Calculated properties

* La<sub>2</sub>YLuO<sub>6</sub> (No. 6), -0.8% equibiaxial strain in (100): PBE longest distance from Lu to its first shell of neighbours 2.673 Å, strain normal to the (100) plane 0.877 %
* LuSbPNF<sub>2</sub> (No. 6), +2.4% equibiaxial strain in (010): PBE longest distance from Lu to its first shell of neighbours 2.265 Å, strain normal to the (010) plane -0.977 %
* LuScTa<sub>2</sub>O<sub>8</sub> (No. 3), [001] axis strained uniaxially by +1.5%: PBE longest distance from Lu to its first shell of neighbours 2.292 Å, mean transverse strain -0.458 %
* LuTaO<sub>4</sub> (No. 13), +3% equibiaxial strain in (001): PBE longest distance from Lu to its first shell of neighbours 2.370 Å, strain normal to the (001) plane -2.287 %